First-principles data

crystal	case	theory	remark	mean length of the stretching bonds [Å]
α-cristobalite SiO2(101) surface with 4.9 single silanol groups per nm²	band of the O-H stretch of hydrogen-bonded OH bonded to Si (the higher in wavenumber of 2 such; one mode per cell) at the reacting site after the step O-H* + SiMe3(NEt2) → O-SiMe2(NEt2)* + CH4, 1.6 nm² surface cell	PBEsol	the product may have lower forms	0.995